Calculated properties

1. Co (P6₃/mmc), substrate-free layer, 0.79 nm thick, parallel to the (0001) plane, 4 atomic layers, with 9.6 Cl atoms/nm² adsorbed in an ordered layer on the top face: RPBE on rescaled PBEsol geometries (remark: not checked against measurements; the adsorbed atoms are so close that they probably repel and overlap) adsorption energy per Cl atom relative to ½ Cl₂ (negative = bound, no ZPE) -0.66 eV